Q: What does r2SCAN meta-GGA give for iridarsenite (iridium diarsenide) (temp. 300 K)?
A: The frequency below which heat is carried (50%) is 71 cm-1 and the frequency below which heat is carried (90%) is 142 cm-1.

Task: estimate the r2SCAN meta-GGA result for orthorhombic CaH₄C₄O₆ (anhydrous calcium tartrate) [C222₁].
Answer: electron Frohlich coupling 6.48, hole Frohlich coupling 7.14 and mean longitudinal polar phonon 57 meV

Q: What does r²SCAN+U+rVV10 give for MnInBr3 [Pnma] (remark: has imaginary modes)?
A: The most imaginary phonon frequency is -10 cm-1, the highest phonon frequency is 213 cm-1 and the highest longitudinal phonon frequency at gamma is 213 cm-1.

Q: What does r²SCAN + spin-orbit coupling give for electrons in WMoO6 [R3m]?
A: The highest power factor over relaxation time (300 K) is 10 ×10¹⁰ W/(m K² s), the highest power factor over relaxation time (600 K) is 37 ×10¹⁰ W/(m K² s) and the highest power factor over relaxation time (900 K) is 64 ×10¹⁰ W/(m K² s).

Task: estimate the r²SCAN+U result for orthorhombic FeAlO₃ (temp. 300 K).
Answer: median free path (heat carriers) 40 nm, median speed (heat carriers) 4.1 km/s and median lifetime (heat carriers) 9.4 ps

Task: estimate the HSE06 + spin-orbit coupling result for electron carriers in alpha-gallium(III) phosphate [P3₁21].
Answer: Seebeck coefficient at 900 K (doping 1e+18 per cm³) -547 μV/K, Seebeck coefficient at 900 K (doping 1e+19 per cm³) -350 μV/K and Seebeck coefficient at 900 K (doping 1e+20 per cm³) -165 μV/K

Q: What does r2SCAN meta-GGA give for P 2p in luzonite-type In₀.₂₅Ga₀.₇₅P (reference: CoP, in space group 62)?
A: The binding energy from the valence band top is 127.87 eV, the binding energy shift is -1.63 eV, the initial state part of the shift is -2.05 eV and the screening part of the shift is 0.42 eV.

Task: estimate the PBEsol + spin-orbit coupling result for NaCl-type hafnium(IV) carbide.
Answer: plasma energy 3.3 eV, root mean square Fermi speed 0.63 ×10⁶ m/s, coupling weighted logarithmic mean phonon energy 38 meV, coupling weighted root mean square phonon energy 53 meV, lambda times mean square phonon energy 470 meV² and phonon energy below which half of lambda lies 60 meV